Formula  Case  Functional  Remark  Result
isolated neutral Ba–Ba diatomic system  energies in the center-of-mass system, collision at zero impact parameter, lowest state found  scalar-relativistic LDA  not checked against measurements  internuclear separation at closest approach for E = 1 eV 2.604 Å; internuclear separation at closest approach for E = 3 eV 2.356 Å; internuclear separation at closest approach for E = 10 eV 2.045 Å; internuclear separation at closest approach for E = 30 eV 1.730 Å; internuclear separation at closest approach for E = 100 eV 1.368 Å; internuclear separation at closest approach for E = 300 eV 1.037 Å
two-atom system of uncharged He and Ag in free space  energies in the center-of-mass system, collision at zero impact parameter, lowest state found  scalar-relativistic PBE0  not checked against measurements  internuclear separation at closest approach for E = 1 eV 1.741 Å; internuclear separation at closest approach for E = 3 eV 1.418 Å; internuclear separation at closest approach for E = 10 eV 1.128 Å; internuclear separation at closest approach for E = 30 eV 0.883 Å; internuclear separation at closest approach for E = 100 eV 0.632 Å; internuclear separation at closest approach for E = 300 eV 0.4438 Å
two-atom system of uncharged V and Au in free space  energies in the center-of-mass system, collision at zero impact parameter, lowest state found  scalar-relativistic MP2  not checked against measurements  internuclear separation at closest approach for E = 3000 eV 0.4612 Å
two-atom system of uncharged Ge and Pb in free space  energies in the center-of-mass system, collision at zero impact parameter, lowest state found  scalar-relativistic LDA  not checked against measurements; lacks spin-orbit coupling, which matters here  internuclear separation at closest approach for E = 1 eV 1.876 Å; internuclear separation at closest approach for E = 3 eV 1.790 Å; internuclear separation at closest approach for E = 10 eV 1.625 Å; internuclear separation at closest approach for E = 30 eV 1.416 Å; internuclear separation at closest approach for E = 100 eV 1.160 Å